r²SCAN run on Cu3SbS4 (Pmn21), Ta_Sb center, 1 in 4 finished: unit-cell parameter a = 7.530 angstrom, lattice constant b = 6.519 angstrom, c-axis lattice parameter = 6.255 angstrom, mean distance between the dopant and its 4 nearest neighbours = 2.310 angstrom, per-atom volume change ΔV/V0 = -0.819 %
r²SCAN run on AlB2-type YB2, Sr_Y center, 1 in 8 finished: unit-cell parameter a = 3.312 angstrom, c-axis lattice parameter = 3.916 angstrom, mean distance between the dopant and its 12 nearest neighbours = 2.793 angstrom, per-atom volume change ΔV/V0 = 2.118 %
r²SCAN+D3(BJ) run on Mg3Sn2ZnO6 (Pm) finished: unit-cell parameter a = 3.809 angstrom, lattice constant b = 4.106 angstrom, c-axis lattice parameter = 9.662 angstrom
r²SCAN run on C40 CrSi2 (P6222), Y_Cr center, 1 in 9 finished: unit-cell parameter a = 4.499 angstrom, c-axis lattice parameter = 6.367 angstrom, mean distance between the dopant and its 10 nearest neighbours = 2.662 angstrom, per-atom volume change ΔV/V0 = 6.974 %